Computed values

[PBEsol interface lineup with HSE06 oxide band edges] MoC on 1.8 nm HfO2 and 0.7 nm SiO2, cap plane with 1 Al, oxygen plane with 2 N: effective work function = 4.26 eV
[PBEsol interface line-up with HSE06 oxide band edges] 2.65 nm HfO2 film on 0.5 nm SiO2 with a top electrode of TiN, 2 N in the oxygen atomic layer and 4 Pt in the contact layer: effective work function = 4.72 eV